Calculated properties

Within GW (G0W0@HSE06), a neutral In vacancy in Y2InAlN4 [Pm] (32-atom cell) (remark: doubtful) is found to have a calculated largest spacing between adjacent energy levels near the Fermi level of 1.604 eV and a calculated E_gap (HOMO-LUMO) of 1.604 eV.
Ag₂HgSeI₂ [Cmc2₁, orthorhombic] was studied in PET-OMat-S (machine-learned potential), where its incompressibility equals 17 GPa.